DFT results

Within r2SCAN+rVV10, a bilayer of MoSSe (Se-Mo-S from the bottom) on MoSSe (S-Mo-Se from the bottom) with its upper layer shifted 5/12 of the cell's long diagonal from AbA AbA stacking (at +2% biaxial strain, sites lettered from the bottom, anions in capitals, AbA BcB is at 1/3) (remark: not checked against measurements) is found to have an energy relative to AbA BcB stacking of 8.34 meV per unit cell, a vertical distance between the nearest atomic planes of adjacent layers of 3.331 Å and an electrostatic potential jump from the vacuum below to the vacuum above of -27.4 mV. Within r2SCAN+rVV10, a bilayer of H-MoSeTe (Se-Mo-Te from the bottom) in AbA CaC stacking (stacking sequence read from the bottom up, capital letters denote anions) (remark: not checked against measurements) is found to have an energy relative to AbA BcB stacking of 7.44 meV per unit cell, an electrostatic potential jump from the vacuum below to the vacuum above of 1477.4 mV and a 2D electron density lost by the bottom layer to the top layer of 3.32 ×10¹² cm⁻².